r²SCAN gives Al migration by the vacancy mechanism in Ti2N in P42/mnm (on Ti's site, paired with a vacancy of Ti) an Al magnetic moment at the saddle point of 0.0 μB, a saddle-point relaxation volume of -3.8 Å³ and a shortest Al-N interatomic distance at the saddle point of 2.01 angstrom.